Calculated properties

Cu$_{3}$Au$_{4}$Al (I4/mmm) | DFT-r2SCAN | Drude plasma energy ħΩ_p: 8.12 eV | rms electron group velocity at E$_{F}$: 11.6 ×10⁵ m/s | ρλ: 8.87 ×10⁻¹⁶ Ω m² | lowest plasma frequency ω$_{p}$: 8.12 eV | largest principal plasma frequency: 8.14 eV | resistivity × MFP along the best axis: 8.63 ×10⁻¹⁶ Ω m²
Zr3RuS6 (R-3) | DFT-r2SCAN | Drude plasma energy ħΩ_p: 2.46 eV | rms electron group velocity at E$_{F}$: 3.16 ×10⁵ m/s | ρλ: 26.8 ×10⁻¹⁶ Ω m² | lowest plasma frequency ω$_{p}$: 1.88 eV | largest principal plasma frequency: 2.71 eV | resistivity × MFP along the best axis: 22.5 ×10⁻¹⁶ Ω m²